Simulation summary

compound, symmetry, functional, remark, result
MnAl2B2, "P4/mbm, tetragonal", r2SCAN meta-GGA, -, elastic constant C13 87.02 GPa; elastic constant C33 262.0 GPa; elastic constant C44 67.32 GPa; largest spin moment on one atom 2.217 μB; Poisson's ratio (Hill average) 0.279; longitudinal speed of sound in a polycrystal 8.234 km/s
KInCl3, R-3, DFT-LDA, -, elastic constant C33 19.15 GPa; elastic constant C44 3.75 GPa; Poisson's ratio (Hill average) 0.415; longitudinal speed of sound in a polycrystal 3.051 km/s; transverse speed of sound in a polycrystal 1.164 km/s; elastic Debye temperature 128.9 K
CaZnSb2, "I4/mmm, tetragonal", r2SCAN meta-GGA, without LO-TO splitting, top optical phonon 197 cm-1
tantalum disulfide (TaS2), "Fmm2, orthorhombic", MS1, -, density of states within about 0.2 eV of the Fermi level 0.748 states/eV per atom; mean Fermi velocity 2.704 10⁵ m/s